DFT results

C8H20I4N2Pb (P2_1/c, monoclinic) / r2SCAN+rVV10 / ⟨q_Bader⟩(N): -1.13 e / ⟨q_Bader⟩(H): 0.16 e / ⟨q_Bader⟩(Pb): 1.01 e / ⟨q_Bader⟩(C): 0.07 e / ⟨q_Bader⟩(I): -0.62 e
VFe2Rh (P4/mmm, tetragonal) / DFT (r2SCAN) / ⟨q_Bader⟩(V): 1.01 e / ⟨q_Bader⟩(Fe): 0.05 e / ⟨q_Bader⟩(Rh): -1.10 e